First-principles data

Crystal & System & Functional & Remark & Mean initial-state ΔEB(O 1s) relative to the same atoms with no defect [eV] \\
\hline
amorphous oxide with a metal composition of In:Ga:Zn = 1:1:4 & 14 O atoms (those within 4 Å of the defect) at an O vacancy holding one H (charge +1; as H on metal; the missing O was bonded to 1 In, 1 Ga and 1 Zn; nearest metals In at 1.8 Å, Zn at 2.5 Å, Ga at 2.6 Å, In at 3.2 Å and Zn at 3.4 Å) & r2SCAN meta-GGA & not checked against measurements; a learned potential made the glass; without the cell's charged background, about 0.2 eV higher per unit of positive charge & 0.08 \\
low-density non-crystalline InGaZnO4 (mass density 5.24 g/cm³) & 11 non-hydroxyl O atoms (those within 4 Å of the defect) at interstitial H (charge +1; as a hydroxyl; nearest metals Zn at 2.5 Å, In at 2.7 Å, Ga at 3.2 Å, Ga at 3.4 Å and Zn at 3.5 Å) & r2SCAN meta-GGA & not checked against measurements; a learned potential made the glass; without the cell's charged background, about 0.2 eV higher per unit of positive charge & 0.14 \\